First-principles data

Task: estimate the r²SCAN result for a Zn atom (bonded to 4 O; 3.45 Å from the defect) at an O vacancy (charge 0; the missing O was bonded to 2 In, 1 Ga and 1 Zn; nearest metals Ga at 1.4 Å, Zn at 1.6 Å, In at 2.5 Å, In at 2.9 Å and Ga at 3.1 Å) in a-InGaZnO4 (low density, 5.53 g/cc) (remark: such values missed their lab check; a learned potential made the glass; the sign means little, as η is near 1).
Answer: quadrupole coupling C_Q of ⁶⁷Zn 20.2 MHz and field-gradient asymmetry η 0.91